Calculated properties

## InAl3 in I4/mmm
PBE results
density of states within about 0.2 eV of the Fermi energy: 0.418 states/eV per atom
mean magnitude of the group velocity on the Fermi surface: 14.26 10⁵ m/s

## hexagonal close-packed iridium, (11-20) facet, 6.9 Å thin film
PBE results
density of states within about 0.2 eV of the Fermi energy: 1.650 states/eV per atom

## PdPt3Mo2 in Pmm2
PBE results
density of states within about 0.2 eV of the Fermi energy: 0.615 states/eV per atom

## W4Mo in Fmmm, (010) surface, 9.0 Å film
PBE results
remark: doubtful
density of states within about 0.2 eV of the Fermi energy: 0.814 states/eV per atom

## TiGeSi in C2/c, (001) surface, 4.3 Å film
PBEsol results
density of states within about 0.2 eV of the Fermi energy: 0.794 states/eV per atom

## TiHf3Se8 in C2/m, two-dimensional crystal, 1-layer slab
LDA results
density of states within about 0.2 eV of the Fermi energy: 0.118 states/eV per atom

## Ti3Zr2N5 in C2/m
PBEsol results
density of states within about 0.2 eV of the Fermi energy: 0.404 states/eV per atom

## SnPbTe2, (110)-oriented film, film thickness ~10 Å, {100}-oriented with respect to the parent cubic axes, Cd in place of the outermost Sn
LDA results
density of states within about 0.2 eV of the Fermi energy: 0.174 states/eV per atom

## Ga2AsI in Cm, two-dimensional crystal, 2-layer slab
rVV10 results
density of states within about 0.2 eV of the Fermi energy: 0.174 states/eV per atom

## CoCu in C2/m, (100) surface, 4.0 Å film
AM05 results
density of states within about 0.2 eV of the Fermi energy: 0.930 states/eV per atom
spin polarization near EF: -64.69 %
maximum site-projected spin moment: 1.646 Bohr magnetons

## VTi2CN2 in P3m1, (11-20) facet, 5.9 Å thin film
r2SCAN results
density of states within about 0.2 eV of the Fermi energy: 0.520 states/eV per atom

## L1₀-ordered AgAu, (110) facet, 6.2 Å thin film
PBE results
density of states within about 0.2 eV of the Fermi energy: 0.375 states/eV per atom

## C11b PdTi2, (110) facet, 11.0 Å thin film
PBE results
density of states within about 0.2 eV of the Fermi energy: 1.260 states/eV per atom

## WGe2 (tungsten digermanide) in I4/mmm
PBEsol results
density of states within about 0.2 eV of the Fermi energy: 0.279 states/eV per atom
mean magnitude of the group velocity on the Fermi surface: 4.671 10⁵ m/s

## rock-salt TiN in Fm-3m, (110) surface, 7.5 Å film
PBEsol results
density of states within about 0.2 eV of the Fermi energy: 0.509 states/eV per atom

## SnCuO2 in P4mm, two-dimensional crystal, 4-layer slab
PBE+U results
remark: doubtful
density of states within about 0.2 eV of the Fermi energy: 0.326 states/eV per atom

## 1T-tantalum(IV) sulfide in P-3m1, two-dimensional crystal, 4-layer slab
LDA (VWN) results
density of states within about 0.2 eV of the Fermi energy: 0.488 states/eV per atom

## Co8Nb3 in C2/m, (100) facet, 4.0 Å thin film
PBE results
density of states within about 0.2 eV of the Fermi energy: 1.327 states/eV per atom
spin polarization near EF: -52.30 %
maximum site-projected spin moment: 1.346 Bohr magnetons

## FeB-type HfSi in Pnma, (100) surface, 13.7 Å film
rVV10 results
density of states within about 0.2 eV of the Fermi energy: 0.556 states/eV per atom

## rock-salt indium(III) nitride, (110) facet, 21.4 Å thin film
PBE+D4 results
density of states within about 0.2 eV of the Fermi energy: 0.087 states/eV per atom

## Sn4Ni3 in C2/m, (001) facet, 15.3 Å thin film
LDA results
density of states within about 0.2 eV of the Fermi energy: 0.595 states/eV per atom

## face-centered cubic palladium, (110) facet, 21.9 Å thin film
r2SCAN results
density of states within about 0.2 eV of the Fermi energy: 1.996 states/eV per atom

## AlTiO3 in R3c, (11-20) facet, 4.9 Å thin film
LDA results
density of states within about 0.2 eV of the Fermi energy: 0.344 states/eV per atom
spin polarization near EF: 81.33 %
maximum site-projected spin moment: 0.733 Bohr magnetons

## Zr2CN in P4/mmm, (110) surface, 9.3 Å film
WC results
density of states within about 0.2 eV of the Fermi energy: 0.207 states/eV per atom

## PdNiGeSi in Pmn21, (100) surface, 6.9 Å film
PBEsol results
density of states within about 0.2 eV of the Fermi energy: 0.415 states/eV per atom

## MoWGeSi3 in Amm2, (010) facet, 6.9 Å thin film
PBE results
density of states within about 0.2 eV of the Fermi energy: 0.668 states/eV per atom

## GaMn, (110)-oriented film, film thickness ~9 Å, {100}-oriented with respect to the parent cubic axes, Pt in place of the outermost Ga
LDA results
density of states within about 0.2 eV of the Fermi energy: 0.721 states/eV per atom
spin polarization near EF: -24.38 %
maximum site-projected spin moment: 3.416 Bohr magnetons

## PdTe2, (10-10) film, about 10 Å thick
PBEsol results
remark: doubtful
density of states within about 0.2 eV of the Fermi energy: 0.286 states/eV per atom

## Ru2SrAs2 in I4/mmm, (100) facet, 4.2 Å thin film
PBEsol results
density of states within about 0.2 eV of the Fermi energy: 0.847 states/eV per atom

## VNbSnS6 in Cm, two-dimensional crystal, 2-layer slab
r2SCAN results
density of states within about 0.2 eV of the Fermi energy: 0.254 states/eV per atom
spin polarization near EF: 29.34 %
maximum site-projected spin moment: 1.273 Bohr magnetons

## face-centered cubic barium metal, (111) facet, 3.6 Å thin film
PBEsol results
density of states within about 0.2 eV of the Fermi energy: 4.368 states/eV per atom

## Ni2Si in Pnma, (100) surface, 7.5 Å film
r2SCAN results
density of states within about 0.2 eV of the Fermi energy: 0.613 states/eV per atom